| Crystal | Space group | Case | Method | Remark | Result | observed |
|---|---|---|---|---|---|---|
| ScNbPt2Sn2 | Pmn21 | - | HSE06 + SOC | - | undoped Seebeck coefficient (600 K) 9 μV/K | - |
| NiPtCu | Imm2, no. 44 | - | r2SCAN + SOC | - | orbital moments (spins along c, Ni) 0.042 μB; orbital moments (spins along c, Cu) -0.002 μB; orbital moments (spins along a, Ni) -0.001 μB; orbital moments (spins along a, Cu) -0.003 μB | - |
| Ti₂Te₂S | P2₁/m, no. 11 | - | r2SCAN | - | Curie Weiss temperature 54 K; spin wave stiffness 1320 meV Å²; exchange stiffness 1.1 pJ/m | - |
| NaRe₂O₂Cl₆ | Immm, no. 71 | - | r2SCAN+rVV10 | - | daylight through a 10 nm film 77 % | - |
| TlYHgF₆ | P312, no. 149 | - | r2SCAN | - | field gradient Vzz (Tl) 1.15 ×10²¹ V/m²; field gradient Vzz (Hg) 9.96 ×10²¹ V/m²; field gradient's asymmetry (Hg) 0.00 | - |
| IrGe₂ | I4/mcm, no. 140 | - | r2SCAN | - | field gradient Vzz (Ir) -3.57 ×10²¹ V/m²; field gradient's asymmetry (Ir) 0.00; quadrupole coupling size (Ir) 70.4 MHz; highest NQR line (Ir) 35.2 MHz; field gradient's asymmetry (Ge) 0.08 | - |
| Sr₃Pt₂Zn₃ | Cmcm, no. 63 | - | r2SCAN | - | field gradient Vzz (Pt) -7.77 ×10²¹ V/m²; field gradient's asymmetry (Pt) 0.96 | - |
| HgCdS₂ | Pna2₁, no. 33 | - | r2SCAN+rVV10 | - | rms displacement along one axis at 0 K (Hg) 0.048 Å; rms displacement along one axis at 0 K (Cd) 0.048 Å; rms displacement along one axis at 0 K (S) 0.054 Å | - |
| MgV5Ru6 | Immm | - | r2SCAN + SOC | - | magnetic anisotropy constant 0.018 MJ/m³; magnetic anisotropy energy 0.0037 meV per magnetic atom | - |
| CoPt | P4/nmm, no. 129 | - | r2SCAN + SOC | - | magnetic anisotropy constant -7.98 MJ/m³; magnetic anisotropy energy -1.3 meV per magnetic atom | CoPt (L1_0, P4/mmm): magnetic anisotropy constant 4.9 MJ/m³ (K1) |
| BaYCuTeSe₂ | Cmcm, no. 63 | - | HSE06 + SOC | - | undoped Seebeck coefficient (a, 600 K) 29 μV/K | - |
| SrPd₃O₄ | Pm3̄n, no. 223 | free carriers (electrons) | HSE06 + SOC | - | Seebeck coefficient at 300 K (doping 1e+18 per cm³) -380 μV/K; Seebeck coefficient at 300 K (doping 1e+19 per cm³) -206 μV/K; Seebeck coefficient at 300 K (doping 1e+20 per cm³) -66 μV/K | - |
| Ac₃AgHg₂ | Cmmm, no. 65 | - | r2SCAN | - | field gradient Vzz (Hg) 1.06 ×10²¹ V/m²; field gradient's asymmetry (Hg) 0.38; quadrupole coupling size (Hg) 9.88 MHz; highest NQR line (Hg) 5.06 MHz | - |
| YTi₂CoIr | I4mm, no. 107 | - | r2SCAN | - | field gradient Vzz (Ir) -9.66 ×10²¹ V/m²; field gradient's asymmetry (Ir) 0.00 | - |
| rutile germanium oxide | - | S(O), defect formation energy minimized over growth conditions | r2SCAN with HSE06 band edges | - | formation energy with Fermi level at valence band top (charge +2) 1.42 eV; formation energy with Fermi level at valence band top (charge +1) 2.15 eV | - |
| ZnGe0.75Si0.25As2 | I-42d | random alloy | HSE06 | - | calculated gap bowing 0.18 eV | - |
| BaCrC | P4/nmm | - | r2SCAN + SOC | - | orbital moments (spins along c, Cr) 0.001 μB | - |
| tetragonal CsAuBr3 perovskite | I4/mmm | on the r2SCAN+rVV10 structure | G0W0 and the Wannier-Mott model, for the lowest exciton, which may be dark or indirect | estimated for the indirect exciton, with the direct one at 0.93 eV, and with the binding by the Wannier–Mott model | calculated optical gap 0.88 eV | optical gap 1.6 eV (distorted perovskite, optical reflectivity) |
| CrCoAs₂ | Pmn2₁, no. 31 | - | r2SCAN + SOC | - | orbital moments (spins along a, Cr) -0.005 μB; orbital moments (spins along a, Co) 0.046 μB; orbital moments (spins along c, Cr) -0.004 μB | - |
| La₂FeAl₄Ge₂ | I4/mmm, no. 139 | - | r2SCAN + SOC | - | orbital moments (spins along c, La) -0.007 μB; orbital moments (spins along c, Fe) 0.038 μB; orbital moments (spins along [110], La) -0.010 μB; orbital moments (spins along [110], Fe) 0.048 μB | - |
| TiTaRhAu | P4mm | 197Au Mössbauer spectrum | r2SCAN | - | quadrupole splitting (Au) -2.47 mm/s; field gradient Vzz (Au) -23.3 ×10²¹ V/m²; field gradient's asymmetry (Au) 0.00 | - |
| HfZr₂Se₆ | P3̄m1, no. 164 | - | r2SCAN + SOC | The undoped crystal's own electrons and holes change the coefficient by 10 μV/K or more up to 10¹⁸ per cm³ at 600 K and up to 10¹⁹ at 900 K, and the second set's often at heavier doping and lower temperature too. Those values hang on the gap, and on giving electrons and holes the same relaxation time. r2SCAN usually makes a gap too narrow. HSE06 gives these bands a gap of 0.82 eV | undoped conductivity over relaxation time (c, 300 K) 0.00016 ×10¹⁸ per Ω m s; undoped conductivity over relaxation time (c, 600 K) 0.055 ×10¹⁸ per Ω m s; undoped conductivity over relaxation time (c, 900 K) 0.46 ×10¹⁸ per Ω m s | - |
| Ba3ZnPtO6 | R-3c | La on Ba's site, in the growth that favours it most | r2SCAN with HSE06 band edges | further charges may be stable | formation energy with Fermi level in mid gap 1.22 eV | - |
| Mg₃HgO₄ | Cmmm, no. 65 | Gd(Hg) | r2SCAN with HSE06 band edges | further charges may be stable; 4f levels left out | transition level above valence band (+1/0) 2.14 eV; transition level below conduction band (+1/0) 0.01 eV | - |
| Mn₃FeCo₄ | P4/mmm, no. 123 | - | r2SCAN | - | colour CIELAB (a*) 2 | - |
| BaPt₂Ga₄ | Immm, no. 71 | - | r2SCAN | - | field gradient Vzz (Pt) 11.5 ×10²¹ V/m²; field gradient's asymmetry (Pt) 0.73 | - |
| W3MoTe2Se6 | P-6m2 | holes | HSE06 + SOC | - | highest power factor over relaxation time (300 K) 9.0 ×10¹⁰ W/(m K² s); highest power factor over relaxation time (600 K) 14 ×10¹⁰ W/(m K² s); highest power factor over relaxation time (900 K) 19 ×10¹⁰ W/(m K² s) | - |
| molybdenum dinitride (MoN₂) | P6₃/mmc, no. 194 | O(N) | HSE06 | - | transition level above valence band (+1/0) 0.82 eV; transition level below conduction band (+1/0) 0.76 eV; transition level above valence band (0/-1) 0.92 eV; transition level below conduction band (0/-1) 0.66 eV | - |
| Bi₃AsS₃ | P2₁/m, no. 11 | hole transport | r2SCAN + SOC | The undoped crystal's own electrons and holes change the coefficient by 10 μV/K or more up to 10¹⁹ per cm³ at 300 K, up to 10²⁰ at 600 K and up to 10²⁰ at 900 K, and the second set's often at heavier doping and lower temperature too. Those values hang on the gap, and on giving electrons and holes the same relaxation time. r2SCAN usually makes a gap too narrow. HSE06 gives these bands a gap of 0.05 eV | Seebeck coefficient at 900 K (doping 1e+18 per cm³) 10 μV/K | - |
| film of Pb(111) on BaO-terminated BaTiO₃(001) | - | - | r2SCAN+rVV10 | - | spacing 3.49 Å | - |
| orthorhombic ZnSb(100) grown on monoclinic Bi₂O₃(101̄) | - | - | r2SCAN+rVV10 with HSE06 band edges | this method missed its lab check | conduction offset (film less substrate) -0.57 eV | - |
| LiHgBr₃ | Cmc2₁, no. 36 | - | r2SCAN+rVV10 | - | quadrupole coupling size (Hg) 212 MHz; highest NQR line (Hg) 106 MHz | - |